Relaxed structures from a DFT study of a neutral Zn atom on Ga's site in clean GaAs(001)-c(4×4)β, strained by −3.0% in its plane

They can include metastable forms and reference structures, such as a clean host or a free molecule. Learned potentials proposed many of the starting structures, and made any amorphous part.

A slab (As62Ga47H12Zn), relaxed in r2SCAN+rVV10 with the first 28 atoms held:
122
Lattice="10.9565 0 0 0 10.9565 0 0 0 32.5" pbc="T T F"
H 3.302 0.563 6
H 8.78 0.563 6
H 4.915 2.176 6
H 10.394 2.176 6
H 0.563 3.302 6
H 6.041 3.302 6
H 3.302 6.041 6
H 8.78 6.041 6
H 4.915 7.654 6
H 10.394 7.654 6
H 0.563 8.78 6
H 6.041 8.78 6
As 4.109 1.37 7.02
As 9.587 1.37 7.02
As 1.37 4.109 7.02
As 6.848 4.109 7.02
As 4.109 6.848 7.02
As 9.587 6.848 7.02
As 1.37 9.587 7.02
As 6.848 9.587 7.02
Ga 0 0 8.461
Ga 5.478 0 8.461
Ga 2.739 2.739 8.461
Ga 8.217 2.739 8.461
Ga 0 5.478 8.461
Ga 5.478 5.478 8.461
Ga 2.739 8.217 8.461
Ga 8.217 8.217 8.461
As 1.384 1.33 9.907
As 6.862 1.33 9.912
As 4.069 4.122 9.913
As 9.549 4.121 9.906
As 1.384 6.808 9.912
As 6.862 6.808 9.905
As 4.069 9.601 9.906
As 9.547 9.601 9.913
Ga 5.438 2.697 11.33
Ga 10.917 2.698 11.322
Ga 5.438 8.177 11.318
Ga 10.917 8.176 11.33
Ga 2.661 5.402 11.406
Ga 8.141 5.401 11.391
Ga 2.663 10.88 11.396
Ga 8.141 10.882 11.406
As 4.061 1.319 12.786
As 9.545 1.33 12.788
As 1.293 4.034 12.833
As 6.783 4.042 12.828
As 4.068 6.808 12.784
As 9.537 6.796 12.783
As 1.304 9.519 12.831
As 6.771 9.511 12.828
Ga 2.689 2.669 14.263
Ga 8.181 2.689 14.268
Ga 5.423 5.439 14.259
Ga 10.879 5.424 14.267
Ga 8.166 8.146 14.259
Ga 2.705 8.162 14.266
Ga 5.407 10.9 14.266
Ga 10.899 10.916 14.263
As 1.318 1.312 15.72
As 6.796 1.313 15.682
As 4.056 4.058 15.684
As 9.526 4.061 15.74
As 1.317 6.791 15.682
As 6.795 6.791 15.722
As 4.049 9.537 15.736
As 9.528 9.53 15.684
Ga 5.427 2.682 17.136
Ga 2.677 5.417 17.135
Ga 10.908 8.164 17.136
Ga 8.161 10.901 17.135
Ga 10.909 2.682 17.198
Ga 8.148 5.43 17.213
Ga 5.431 8.159 17.198
Ga 2.674 10.904 17.206
As 9.526 1.275 18.6
As 4.056 1.352 18.608
As 6.766 4.026 18.615
As 1.352 4.058 18.608
As 4.017 6.775 18.597
As 9.559 6.818 18.607
As 1.276 9.529 18.615
As 6.809 9.567 18.605
Ga 2.698 2.7 20.123
Ga 8.173 2.657 20.063
Ga 5.348 5.367 20.067
Ga 10.924 5.415 20.063
Ga 2.651 8.154 20.065
Ga 8.221 8.233 20.067
Ga 5.427 10.936 20.065
Ga 10.881 10.889 20.123
As 6.796 6.788 21.305
As 9.579 4.005 21.429
As 3.978 9.605 21.443
As 1.308 1.319 21.511
As 6.776 1.337 21.552
As 1.291 6.808 21.552
As 4.033 4.037 21.654
As 9.547 9.551 21.654
Zn 8.163 5.418 22.668
Ga 5.429 8.157 22.673
Ga 10.901 2.685 23.013
Ga 2.655 10.927 23.039
Ga 8.24 0.132 23.073
Ga 5.346 2.537 23.13
Ga 2.494 5.342 23.074
Ga 0.09 8.239 23.13
As 6.864 4.189 24.229
As 9.394 6.719 24.226
As 4.15 6.861 24.244
As 6.723 9.435 24.246
As 3.906 1.302 24.641
As 9.641 1.359 24.621
As 1.27 3.942 24.623
As 1.325 9.678 24.642
As 5.868 5.882 25.731
As 7.703 7.715 25.73
As 8.519 3.222 25.779
As 10.361 5.065 25.777
As 3.2 8.549 25.769
As 5.034 10.385 25.771

A slab (As62Ga47H12Zn), relaxed in r2SCAN+rVV10 with the first 28 atoms held:
122
Lattice="10.9565 0 0 0 10.9565 0 0 0 32.5" pbc="T T F"
H 3.302 0.563 6
H 8.78 0.563 6
H 4.915 2.176 6
H 10.394 2.176 6
H 0.563 3.302 6
H 6.041 3.302 6
H 3.302 6.041 6
H 8.78 6.041 6
H 4.915 7.654 6
H 10.394 7.654 6
H 0.563 8.78 6
H 6.041 8.78 6
As 4.109 1.37 7.02
As 9.587 1.37 7.02
As 1.37 4.109 7.02
As 6.848 4.109 7.02
As 4.109 6.848 7.02
As 9.587 6.848 7.02
As 1.37 9.587 7.02
As 6.848 9.587 7.02
Ga 0 0 8.461
Ga 5.478 0 8.461
Ga 2.739 2.739 8.461
Ga 8.217 2.739 8.461
Ga 0 5.478 8.461
Ga 5.478 5.478 8.461
Ga 2.739 8.217 8.461
Ga 8.217 8.217 8.461
As 1.384 1.33 9.908
As 6.862 1.33 9.911
As 4.068 4.123 9.913
As 9.548 4.122 9.907
As 1.384 6.808 9.911
As 6.862 6.809 9.906
As 4.068 9.602 9.907
As 9.547 9.602 9.912
Ga 5.438 2.698 11.328
Ga 10.916 2.699 11.321
Ga 5.437 8.177 11.318
Ga 10.918 8.177 11.327
Ga 2.661 5.402 11.404
Ga 8.139 5.401 11.393
Ga 2.663 10.88 11.397
Ga 8.141 10.882 11.404
As 4.061 1.321 12.787
As 9.544 1.33 12.788
As 1.293 4.035 12.832
As 6.78 4.04 12.829
As 4.067 6.807 12.785
As 9.539 6.798 12.781
As 1.303 9.518 12.831
As 6.771 9.513 12.828
Ga 2.689 2.671 14.262
Ga 8.179 2.686 14.267
Ga 5.417 5.436 14.259
Ga 10.88 5.427 14.263
Ga 8.167 8.149 14.255
Ga 2.704 8.162 14.265
Ga 5.408 10.903 14.265
Ga 10.899 10.917 14.261
As 1.32 1.31 15.718
As 6.798 1.311 15.689
As 4.052 4.056 15.691
As 9.528 4.06 15.733
As 1.318 6.788 15.685
As 6.8 6.788 15.712
As 4.051 9.539 15.731
As 9.527 9.533 15.687
Ga 5.424 2.68 17.14
Ga 2.669 5.413 17.143
Ga 10.911 8.169 17.133
Ga 8.164 10.902 17.146
Ga 10.909 2.682 17.185
Ga 8.148 5.426 17.198
Ga 5.436 8.159 17.177
Ga 2.679 10.905 17.201
As 4.06 1.342 18.613
As 9.537 1.282 18.605
As 1.345 4.044 18.616
As 6.774 4.026 18.61
As 4.032 6.777 18.583
As 9.561 6.813 18.598
As 1.282 9.528 18.614
As 6.813 9.547 18.606
Ga 5.332 5.352 20.047
Ga 2.666 8.148 20.045
Ga 8.145 2.637 20.059
Ga 2.714 2.704 20.128
Ga 10.918 5.42 20.054
Ga 8.243 8.234 20.062
Ga 5.442 10.929 20.065
Ga 10.894 10.896 20.117
As 6.803 6.778 21.306
As 9.594 3.973 21.441
As 3.991 9.588 21.44
As 1.332 1.303 21.521
As 6.775 1.321 21.547
As 1.315 6.788 21.531
As 4.077 4.015 21.633
As 9.557 9.558 21.648
Ga 8.147 5.387 22.703
Ga 5.44 8.169 22.685
Ga 10.926 2.652 23.019
Ga 2.542 5.309 23.032
Ga 2.653 10.891 23.044
Ga 8.248 0.161 23.074
Zn 5.353 2.524 23.107
Ga 0.133 8.247 23.073
As 9.454 6.718 24.22
As 4.182 6.833 24.238
As 6.859 4.135 24.293
As 6.743 9.444 24.254
As 3.993 1.211 24.587
As 9.677 1.336 24.646
As 1.328 3.914 24.597
As 1.325 9.631 24.652
As 5.93 5.907 25.732
As 7.753 7.72 25.709
As 8.593 3.244 25.789
As 10.437 5.061 25.758
As 3.195 8.487 25.77
As 5.01 10.341 25.797

A slab (As62Ga47H12Zn, net moment 0.5 μB), relaxed in r2SCAN+rVV10 with the first 28 atoms held:
122
Lattice="10.9565 0 0 0 10.9565 0 0 0 32.5" pbc="T T F"
H 3.302 0.563 6
H 8.78 0.563 6
H 4.915 2.176 6
H 10.394 2.176 6
H 0.563 3.302 6
H 6.041 3.302 6
H 3.302 6.041 6
H 8.78 6.041 6
H 4.915 7.654 6
H 10.394 7.654 6
H 0.563 8.78 6
H 6.041 8.78 6
As 4.109 1.37 7.02
As 9.587 1.37 7.02
As 1.37 4.109 7.02
As 6.848 4.109 7.02
As 4.109 6.848 7.02
As 9.587 6.848 7.02
As 1.37 9.587 7.02
As 6.848 9.587 7.02
Ga 0 0 8.461
Ga 5.478 0 8.461
Ga 2.739 2.739 8.461
Ga 8.217 2.739 8.461
Ga 0 5.478 8.461
Ga 5.478 5.478 8.461
Ga 2.739 8.217 8.461
Ga 8.217 8.217 8.461
As 1.383 1.331 9.908
As 6.862 1.33 9.911
As 4.069 4.122 9.913
As 9.548 4.122 9.907
As 1.384 6.808 9.911
As 6.861 6.809 9.906
As 4.068 9.602 9.907
As 9.548 9.601 9.913
Ga 5.438 2.697 11.329
Ga 10.916 2.699 11.321
Ga 5.438 8.178 11.318
Ga 10.919 8.177 11.328
Ga 2.662 5.402 11.404
Ga 8.141 5.403 11.391
Ga 2.662 10.882 11.395
Ga 8.141 10.882 11.404
As 4.06 1.32 12.788
As 9.545 1.33 12.788
As 1.293 4.035 12.832
As 6.782 4.041 12.827
As 4.067 6.808 12.784
As 9.538 6.798 12.782
As 1.304 9.52 12.832
As 6.772 9.512 12.828
Ga 2.689 2.671 14.261
Ga 8.178 2.688 14.263
Ga 5.42 5.437 14.255
Ga 10.881 5.427 14.262
Ga 8.169 8.15 14.256
Ga 2.707 8.163 14.263
Ga 5.406 10.899 14.264
Ga 10.899 10.917 14.261
As 1.323 1.308 15.719
As 6.793 1.313 15.682
As 4.053 4.06 15.688
As 9.529 4.058 15.733
As 1.317 6.793 15.682
As 6.799 6.788 15.714
As 4.055 9.532 15.737
As 9.527 9.535 15.688
Ga 5.418 2.677 17.132
Ga 2.672 5.422 17.134
Ga 10.914 8.173 17.132
Ga 8.157 10.906 17.135
Ga 10.911 2.68 17.182
Ga 8.151 5.427 17.195
Ga 5.439 8.152 17.189
Ga 2.679 10.899 17.201
As 4.061 1.341 18.611
As 9.532 1.279 18.596
As 6.772 4.023 18.604
As 1.35 4.054 18.603
As 4.029 6.771 18.6
As 9.562 6.813 18.596
As 1.287 9.524 18.619
As 6.814 9.555 18.607
Ga 8.162 2.651 20.041
Ga 10.93 5.426 20.039
Ga 2.678 2.678 20.108
Ga 5.339 5.34 20.051
Ga 2.681 8.168 20.065
Ga 8.246 8.241 20.05
Ga 5.413 10.905 20.065
Ga 10.904 10.909 20.109
As 6.794 6.79 21.297
As 9.607 3.978 21.427
As 1.334 1.295 21.514
As 6.805 1.297 21.531
As 1.33 6.778 21.531
As 3.957 9.626 21.48
As 4.041 4.003 21.638
As 9.581 9.543 21.637
Ga 8.169 5.413 22.661
Ga 5.406 8.177 22.664
Ga 10.939 2.647 22.999
Zn 2.64 0.001 23.073
Ga 8.28 0.116 23.058
Ga 5.339 2.47 23.075
Ga 2.509 5.301 23.058
Ga 0.153 8.242 23.073
As 6.875 4.132 24.221
As 9.449 6.708 24.221
As 4.162 6.827 24.227
As 6.753 9.422 24.229
As 3.975 1.275 24.649
As 9.69 1.316 24.619
As 1.31 3.894 24.623
As 1.362 9.609 24.635
As 8.559 3.19 25.75
As 5.901 5.86 25.693
As 7.723 7.683 25.694
As 10.392 5.025 25.752
As 3.213 8.509 25.756
As 5.074 10.37 25.759

A slab (As62Ga47H12Zn), relaxed in r2SCAN+rVV10 with the first 28 atoms held:
122
Lattice="10.9565 0 0 0 10.9565 0 0 0 32.5" pbc="T T F"
H 3.302 0.563 6
H 8.78 0.563 6
H 4.915 2.176 6
H 10.394 2.176 6
H 0.563 3.302 6
H 6.041 3.302 6
H 3.302 6.041 6
H 8.78 6.041 6
H 4.915 7.654 6
H 10.394 7.654 6
H 0.563 8.78 6
H 6.041 8.78 6
As 4.109 1.37 7.02
As 9.587 1.37 7.02
As 1.37 4.109 7.02
As 6.848 4.109 7.02
As 4.109 6.848 7.02
As 9.587 6.848 7.02
As 1.37 9.587 7.02
As 6.848 9.587 7.02
Ga 0 0 8.461
Ga 5.478 0 8.461
Ga 2.739 2.739 8.461
Ga 8.217 2.739 8.461
Ga 0 5.478 8.461
Ga 5.478 5.478 8.461
Ga 2.739 8.217 8.461
Ga 8.217 8.217 8.461
As 1.384 1.33 9.907
As 6.862 1.33 9.912
As 4.07 4.123 9.913
As 9.548 4.122 9.907
As 1.384 6.808 9.912
As 6.862 6.808 9.905
As 4.069 9.601 9.907
As 9.548 9.602 9.912
Ga 5.439 2.699 11.332
Ga 10.917 2.698 11.322
Ga 5.437 8.175 11.319
Ga 10.917 8.177 11.331
Ga 2.664 5.404 11.406
Ga 8.139 5.401 11.394
Ga 2.663 10.881 11.397
Ga 8.142 10.882 11.406
As 4.06 1.322 12.786
As 9.546 1.329 12.788
As 1.296 4.034 12.83
As 6.782 4.042 12.833
As 4.068 6.808 12.788
As 9.535 6.799 12.782
As 1.303 9.519 12.832
As 6.773 9.509 12.826
Ga 2.692 2.674 14.267
Ga 8.182 2.686 14.272
Ga 5.42 5.438 14.27
Ga 10.881 5.425 14.26
Ga 8.164 8.146 14.264
Ga 2.705 8.164 14.272
Ga 5.407 10.899 14.26
Ga 10.899 10.917 14.268
As 1.32 1.312 15.723
As 6.797 1.304 15.679
As 4.051 4.058 15.696
As 9.535 4.061 15.733
As 1.312 6.789 15.679
As 6.799 6.791 15.724
As 4.053 9.543 15.733
As 9.526 9.534 15.69
Ga 5.443 2.684 17.14
Ga 10.91 8.165 17.138
Ga 8.159 10.903 17.149
Ga 10.914 2.687 17.201
Ga 2.679 5.437 17.15
Ga 8.144 5.41 17.211
Ga 5.417 8.15 17.201
Ga 2.681 10.908 17.211
As 9.532 1.284 18.61
As 4.057 1.36 18.614
As 6.751 4.042 18.605
As 1.357 4.054 18.622
As 4.046 6.755 18.598
As 9.555 6.816 18.602
As 1.28 9.528 18.617
As 6.813 9.551 18.609
Ga 8.139 2.675 20.04
Ga 2.678 8.136 20.04
Ga 2.709 2.705 20.147
Zn 5.313 5.317 20.065
Ga 10.923 5.428 20.05
Ga 8.23 8.227 20.075
Ga 5.425 10.926 20.05
Ga 10.892 10.895 20.128
As 6.772 6.77 21.263
As 9.592 3.985 21.439
As 3.984 9.593 21.44
As 1.314 1.313 21.529
As 6.783 1.323 21.541
As 1.324 6.782 21.541
As 4.037 4.037 21.673
As 9.555 9.555 21.651
Ga 8.149 5.444 22.659
Ga 5.446 8.15 22.657
Ga 10.914 2.668 23.037
Ga 2.667 10.913 23.039
Ga 8.249 0.135 23.075
Ga 5.293 2.489 23.082
Ga 2.489 5.291 23.083
Ga 0.136 8.25 23.073
As 6.85 4.149 24.222
As 9.434 6.721 24.24
As 4.15 6.85 24.22
As 6.722 9.433 24.241
As 9.653 1.335 24.642
As 1.335 9.651 24.644
As 3.919 1.275 24.664
As 1.275 3.919 24.665
As 5.878 5.879 25.7
As 7.702 7.701 25.707
As 8.52 3.212 25.77
As 10.353 5.043 25.789
As 3.213 8.518 25.77
As 5.043 10.353 25.788

A slab (As62Ga47H12Zn), relaxed in r2SCAN+rVV10 with the first 28 atoms held:
122
Lattice="10.9565 0 0 0 10.9565 0 0 0 32.5" pbc="T T F"
H 3.302 0.563 6
H 8.78 0.563 6
H 4.915 2.176 6
H 10.394 2.176 6
H 0.563 3.302 6
H 6.041 3.302 6
H 3.302 6.041 6
H 8.78 6.041 6
H 4.915 7.654 6
H 10.394 7.654 6
H 0.563 8.78 6
H 6.041 8.78 6
As 4.109 1.37 7.02
As 9.587 1.37 7.02
As 1.37 4.109 7.02
As 6.848 4.109 7.02
As 4.109 6.848 7.02
As 9.587 6.848 7.02
As 1.37 9.587 7.02
As 6.848 9.587 7.02
Ga 0 0 8.461
Ga 5.478 0 8.461
Ga 2.739 2.739 8.461
Ga 8.217 2.739 8.461
Ga 0 5.478 8.461
Ga 5.478 5.478 8.461
Ga 2.739 8.217 8.461
Ga 8.217 8.217 8.461
As 1.383 1.33 9.908
As 6.863 1.331 9.911
As 4.069 4.122 9.913
As 9.548 4.122 9.906
As 1.384 6.808 9.91
As 6.862 6.808 9.906
As 4.068 9.602 9.906
As 9.548 9.601 9.913
Ga 5.44 2.698 11.331
Ga 10.914 2.698 11.323
Ga 5.438 8.177 11.318
Ga 10.918 8.176 11.33
Ga 2.661 5.403 11.405
Ga 8.14 5.4 11.394
Ga 2.664 10.88 11.397
Ga 8.142 10.884 11.406
As 4.064 1.318 12.786
As 9.544 1.33 12.792
As 1.29 4.037 12.829
As 6.782 4.041 12.833
As 4.067 6.809 12.784
As 9.54 6.795 12.782
As 1.305 9.518 12.832
As 6.77 9.514 12.826
Ga 2.688 2.67 14.256
Ga 8.18 2.688 14.277
Ga 5.419 5.441 14.265
Ga 10.879 5.423 14.271
Ga 8.167 8.148 14.252
Ga 2.706 8.162 14.271
Ga 5.411 10.903 14.27
Ga 10.901 10.915 14.269
As 1.326 1.313 15.716
As 6.797 1.309 15.693
As 4.044 4.059 15.683
As 9.528 4.062 15.743
As 1.319 6.789 15.688
As 6.798 6.797 15.714
As 4.053 9.537 15.738
As 9.526 9.527 15.683
Ga 5.426 2.698 17.139
Ga 10.908 8.166 17.139
Ga 10.903 2.664 17.2
Ga 2.671 5.412 17.15
Ga 8.13 5.424 17.211
Ga 5.44 8.162 17.199
Ga 2.68 10.908 17.209
Ga 8.183 10.91 17.151
As 4.066 1.348 18.613
As 9.513 1.303 18.605
As 6.786 4.005 18.604
As 1.337 4.054 18.619
As 4.028 6.774 18.601
As 9.562 6.807 18.602
As 1.278 9.532 18.617
As 6.811 9.571 18.612
Ga 5.359 5.326 20.039
Ga 8.241 8.239 20.046
Ga 2.693 2.689 20.113
Zn 8.151 2.653 20.066
Ga 10.913 5.418 20.078
Ga 2.661 8.158 20.062
Ga 5.441 10.944 20.084
Ga 10.873 10.917 20.105
As 6.798 6.782 21.293
As 9.594 3.963 21.431
As 3.979 9.606 21.446
As 1.306 1.321 21.524
As 1.315 6.796 21.543
As 6.797 1.337 21.551
As 4.034 4.024 21.647
As 9.546 9.566 21.642
Ga 8.186 5.406 22.667
Ga 5.428 8.163 22.667
Ga 10.92 2.702 23.034
Ga 2.654 10.925 23.04
Ga 8.239 0.147 23.074
Ga 5.313 2.461 23.085
Ga 2.493 5.318 23.074
Ga 0.122 8.266 23.072
As 6.85 4.146 24.225
As 9.423 6.736 24.241
As 4.154 6.85 24.226
As 6.731 9.428 24.244
As 9.668 1.342 24.631
As 1.324 9.662 24.646
As 3.895 1.295 24.669
As 1.307 3.926 24.665
As 5.877 5.872 25.708
As 7.69 7.696 25.724
As 8.536 3.214 25.765
As 10.369 5.054 25.773
As 3.205 8.526 25.763
As 5.035 10.361 25.771

A slab (As62Ga47H12Zn), relaxed in r2SCAN+rVV10 with the first 28 atoms held:
122
Lattice="10.9565 0 0 0 10.9565 0 0 0 32.5" pbc="T T F"
H 3.302 0.563 6
H 8.78 0.563 6
H 4.915 2.176 6
H 10.394 2.176 6
H 0.563 3.302 6
H 6.041 3.302 6
H 3.302 6.041 6
H 8.78 6.041 6
H 4.915 7.654 6
H 10.394 7.654 6
H 0.563 8.78 6
H 6.041 8.78 6
As 4.109 1.37 7.02
As 9.587 1.37 7.02
As 1.37 4.109 7.02
As 6.848 4.109 7.02
As 4.109 6.848 7.02
As 9.587 6.848 7.02
As 1.37 9.587 7.02
As 6.848 9.587 7.02
Ga 0 0 8.461
Ga 5.478 0 8.461
Ga 2.739 2.739 8.461
Ga 8.217 2.739 8.461
Ga 0 5.478 8.461
Ga 5.478 5.478 8.461
Ga 2.739 8.217 8.461
Ga 8.217 8.217 8.461
As 1.384 1.331 9.908
As 6.861 1.33 9.912
As 4.069 4.121 9.913
As 9.549 4.122 9.907
As 1.383 6.808 9.912
As 6.862 6.809 9.905
As 4.069 9.601 9.908
As 9.548 9.6 9.913
Ga 5.437 2.696 11.332
Ga 10.919 2.701 11.323
Ga 5.439 8.177 11.319
Ga 10.918 8.178 11.331
Ga 2.661 5.401 11.405
Ga 8.142 5.404 11.393
Ga 2.666 10.884 11.397
Ga 8.143 10.883 11.405
As 4.062 1.32 12.794
As 9.548 1.329 12.786
As 1.293 4.036 12.837
As 6.78 4.044 12.827
As 4.069 6.805 12.783
As 9.538 6.799 12.786
As 1.304 9.522 12.83
As 6.773 9.512 12.829
Ga 2.688 2.671 14.272
Ga 8.181 2.689 14.259
Ga 5.417 5.435 14.263
Ga 10.88 5.428 14.272
Ga 8.167 8.15 14.264
Ga 2.706 8.163 14.259
Ga 5.41 10.898 14.272
Ga 10.903 10.92 14.266
As 1.318 1.311 15.729
As 6.806 1.312 15.682
As 4.053 4.06 15.698
As 9.52 4.059 15.734
As 1.32 6.799 15.682
As 6.796 6.789 15.722
As 4.052 9.527 15.734
As 9.529 9.537 15.692
Ga 5.417 2.658 17.137
Ga 2.652 5.411 17.147
Ga 10.917 8.174 17.14
Ga 8.168 10.91 17.149
Ga 10.916 2.703 17.198
Ga 8.146 5.425 17.209
Ga 5.432 8.151 17.199
Ga 2.698 10.91 17.207
As 9.543 1.286 18.616
As 4.039 1.368 18.61
As 1.365 4.034 18.618
As 6.759 4.02 18.612
As 4.024 6.762 18.606
As 9.563 6.816 18.603
As 1.283 9.54 18.622
As 6.813 9.56 18.611
Ga 10.941 5.41 20.036
Ga 5.407 10.944 20.037
Zn 2.705 2.7 20.125
Ga 8.158 2.657 20.052
Ga 5.325 5.327 20.073
Ga 2.661 8.155 20.053
Ga 8.246 8.242 20.057
Ga 10.911 10.914 20.141
As 6.793 6.791 21.294
As 9.615 3.973 21.442
As 3.972 9.615 21.443
As 1.335 1.334 21.528
As 6.784 1.316 21.541
As 1.317 6.782 21.54
As 4.021 4.022 21.663
As 9.558 9.558 21.652
Ga 8.169 5.412 22.665
Ga 5.413 8.169 22.663
Ga 10.93 2.635 23.04
Ga 2.633 10.929 23.042
Ga 8.262 0.146 23.076
Ga 5.312 2.509 23.075
Ga 2.509 5.312 23.077
Ga 0.148 8.261 23.075
As 6.863 4.148 24.241
As 9.44 6.73 24.223
As 4.148 6.864 24.24
As 6.73 9.439 24.224
As 3.918 1.292 24.645
As 1.292 3.918 24.646
As 9.656 1.337 24.664
As 1.336 9.654 24.666
As 5.891 5.891 25.703
As 7.711 7.71 25.696
As 8.543 3.231 25.787
As 10.376 5.056 25.772
As 3.233 8.543 25.788
As 5.057 10.377 25.772

A slab (As62Ga47H12Zn), relaxed in r2SCAN+rVV10 with the first 28 atoms held:
122
Lattice="10.9565 0 0 0 10.9565 0 0 0 32.5" pbc="T T F"
H 3.302 0.563 6
H 8.78 0.563 6
H 4.915 2.176 6
H 10.394 2.176 6
H 0.563 3.302 6
H 6.041 3.302 6
H 3.302 6.041 6
H 8.78 6.041 6
H 4.915 7.654 6
H 10.394 7.654 6
H 0.563 8.78 6
H 6.041 8.78 6
As 4.109 1.37 7.02
As 9.587 1.37 7.02
As 1.37 4.109 7.02
As 6.848 4.109 7.02
As 4.109 6.848 7.02
As 9.587 6.848 7.02
As 1.37 9.587 7.02
As 6.848 9.587 7.02
Ga 0 0 8.461
Ga 5.478 0 8.461
Ga 2.739 2.739 8.461
Ga 8.217 2.739 8.461
Ga 0 5.478 8.461
Ga 5.478 5.478 8.461
Ga 2.739 8.217 8.461
Ga 8.217 8.217 8.461
As 1.384 1.33 9.908
As 6.86 1.333 9.909
As 4.072 4.121 9.911
As 9.548 4.122 9.909
As 1.381 6.81 9.91
As 6.862 6.808 9.908
As 4.068 9.602 9.907
As 9.55 9.598 9.912
Ga 5.443 2.702 11.336
Ga 10.918 2.698 11.327
Ga 5.438 8.179 11.324
Ga 10.915 8.173 11.336
Ga 2.663 5.404 11.398
Ga 8.143 5.404 11.402
Ga 2.665 10.882 11.4
Ga 8.143 10.884 11.398
As 4.063 1.321 12.792
As 9.544 1.324 12.784
As 1.301 4.038 12.828
As 6.782 4.042 12.837
As 4.061 6.808 12.781
As 9.54 6.799 12.794
As 1.304 9.518 12.835
As 6.774 9.52 12.824
Ga 2.693 2.677 14.269
Ga 8.201 2.695 14.274
Ga 10.877 5.406 14.275
Ga 5.427 5.46 14.267
Ga 8.147 8.144 14.268
Ga 2.703 8.158 14.273
Ga 5.414 10.904 14.273
Ga 10.895 10.914 14.269
As 1.32 1.313 15.721
As 6.799 1.322 15.69
As 4.062 4.061 15.693
As 9.509 4.079 15.738
As 1.311 6.79 15.691
As 6.817 6.771 15.718
As 4.054 9.535 15.739
As 9.528 9.527 15.693
Ga 2.675 5.417 17.14
Ga 8.165 10.907 17.14
Ga 5.437 2.693 17.155
Ga 10.892 2.701 17.171
Zn 8.151 5.431 17.212
Ga 5.455 8.138 17.173
Ga 10.901 8.158 17.155
Ga 2.677 10.905 17.204
As 4.055 1.348 18.61
As 9.53 1.295 18.608
As 6.783 4.04 18.605
As 1.336 4.058 18.614
As 4.035 6.771 18.599
As 9.548 6.805 18.598
As 1.283 9.533 18.618
As 6.817 9.552 18.606
Ga 8.134 2.666 20.045
Ga 5.348 5.32 20.042
Ga 10.918 5.456 20.044
Ga 2.666 8.153 20.048
Ga 8.27 8.237 20.042
Ga 5.431 10.925 20.048
Ga 2.688 2.694 20.111
Ga 10.89 10.902 20.111
As 6.793 6.794 21.28
As 9.606 3.982 21.431
As 3.981 9.606 21.443
As 1.312 1.318 21.529
As 6.796 1.306 21.552
As 1.324 6.791 21.552
As 4.021 4.031 21.656
As 9.556 9.566 21.656
Ga 8.164 5.422 22.656
Ga 5.426 8.162 22.662
Ga 10.915 2.673 23.034
Ga 2.663 10.923 23.037
Ga 8.265 0.138 23.087
Ga 5.318 2.489 23.072
Ga 2.491 5.32 23.087
Ga 0.141 8.269 23.072
As 6.855 4.153 24.227
As 9.433 6.731 24.226
As 4.156 6.856 24.233
As 6.731 9.431 24.235
As 3.919 1.296 24.652
As 9.668 1.34 24.655
As 1.291 3.919 24.656
As 1.334 9.668 24.653
As 5.886 5.881 25.707
As 7.706 7.7 25.707
As 8.532 3.221 25.771
As 10.364 5.054 25.77
As 3.219 8.537 25.769
As 5.05 10.369 25.771
